Bi$_2$Sb$_2$S$_3$Se$_3$ (No. 160), external pressure of 3 GPa; HSE03; calculated lowest direct band-gap energy E$_{dir}$: 0.379 eV
La$_2$MoFePb$_2$ (No. 115); SevenNet-0 (machine-learned potential); lowest optical-branch frequency at the BZ center (negative for an imaginary mode): -64.60 cm-1
GaInY$_2$N$_4$ (No. 10); MACE-MPA-0 (machine-learned potential); arithmetic mean of the Voigt and Reuss shear moduli: 55.39 GPa; E$_{Hill}$: 147.4 GPa; VRH Poisson's ratio: 0.331; aggregate compressional wave velocity V$_P$: 5.737 km s⁻¹; S-wave velocity of the polycrystalline material: 2.885 km s⁻¹; elastic-constant Debye temperature T$_D$: 409.1 K
Ti$_3$Mo$_3$Al$_2$C$_4$ (No. 156), external pressure of 7.5 GPa; PBE; calculated bandgap: 0.00 eV